[GGA-PBEsol] Ge8SeS3Te4, sheet: ΔE_mix vs. isostructural 2D Ge2SeTe and 2D Ge2STe = -0.658 meV atom⁻¹
[rMS-RPBEl] Ge4 S1 Se1 Te2, two-dimensional crystal (remark: doubtful: it includes the strain energy of another functional's geometry): ΔE_mix vs. isostructural 2D Ge2SeTe and 2D Ge2STe = -0.961 meV atom⁻¹